First-principles data

In3 La2 Rh2 (C2/m, no. 12), (100)-oriented surface, 14.1 Å film; MACE-MPA-0 (machine-learned potential); surface energy per unit area: 0.84 J m-2
Al1 Mo1 Ni1 Ta1 (F-43m, no. 216), (110)-oriented surface, 4.3 Å film; PBEsol; surface energy per unit area: 2.17 J m-2
Au4 Mg3 Y2 (P-3m1, no. 164), (0001)-oriented surface, 9.5 Å film; PET-OMat-S (machine-learned potential); surface energy per unit area: 0.62 J m-2
SrIr2Ge2 (I4/mmm), (100) surface, 6.3 Å film; r2SCAN; surface energy per unit area: 1.46 J m-2